DFT results

crystal & space group & functional & result \\
\hline
Na2LaPuSe4 & P2/m, #10 & r2SCAN+rVV10 & electrons per atom (filled shells, Se 4p) 4.8; band centre from the valence band top (filled shells, Se 4p) -2.19 eV \\
YCu2GeSi & I4mm, #107 & r2SCAN & mean Bader basin volume (Y) 15.2 Å³; mean Bader basin volume (Cu) 14.1 Å³; mean Bader basin volume (Ge) 19.9 Å³; mean Bader basin volume (Si) 17.2 Å³ \\